First-principles data

LAK on r2SCAN geometries run on amorphous InGaZnO4 quenched at 3 K/ps, Ga atom (neighbours O at 1.82, 1.85 and 1.87 Å; nearest metal Zn at 3.04 Å; 1.8 Å from the defect) with the most spin in its sphere at an O vacancy (charge +1; the missing O was bonded to 1 In and 2 Ga; nearest metals Ga at 1.8 Å, Ga at 2.0 Å, In at 2.5 Å, In at 3.2 Å and Ga at 3.7 Å) (remark: a learned potential made the glass; this form is never the stable one in HSE06) finished: site-projected s spin magnetisation (PAW sphere) = 0.052 electrons, on-site p spin magnetisation within the PAW radius = 0.073 electrons, l = 2 spin population in the atom's PAW augmentation sphere = 0.010 electrons